formula  space group  system  method  remark  result
Bi2Sb2Se3Te3  P2/m, No. 10  ultrathin sheet, 2 ML  r²SCAN+D3(BJ)  -  VBM depth below vacuum 5.25 eV
ZnBeTe2  P-4m2, No. 115  neutral point defect V(Zn), 32-atom supercell  HSE  doubtful: a hybrid seldom loses a moment, so this one has probably kept a false state from its start  calculated widest DOS gap near the Fermi level EF 2.374 eV; calculated HOMO-LUMO gap 0.000 eV; total magnetization of the cell 0.000 μ_B; largest local spin magnetic moment μ_spin 0.000 μ_B
In2Ga3AsSb4  Imm2  neutral In vacancy (next to 2 As and 2 Sb), 30-atom cell  r²SCAN+D3(BJ)  -  calculated HOMO-LUMO gap 0.000 eV
Ag2SnSe3  Fdd2  (010) surface, 19.2 Å film  N12-SX  -  calculated lowest direct band-gap energy E_dir 0.947 eV
MnCaF6  Fm-3m, No. 225  (001)-oriented surface, 4.0 Å slab  HSE  -  largest local spin magnetic moment μ_spin 2.842 μ_B
InNbTa  I4mm, No. 107  -  r²SCAN  -  density of states N(E) averaged over approximately EF ± 0.2 eV 0.675 states/eV per atom; Fermi velocity averaged over the Fermi surface 4.039 10⁵ m/s
Sc6SiSe3S2  C2/m, No. 12  (010)-oriented surface, 16.8 Å slab  GGA-PBEsol  -  density of states N(E) averaged over approximately EF ± 0.2 eV 0.535 states/eV per atom
FeCa2O3Br  P4/nmm, No. 129  -  r²SCAN+rVV10  not the ground state  calculated energy gap 0.00 eV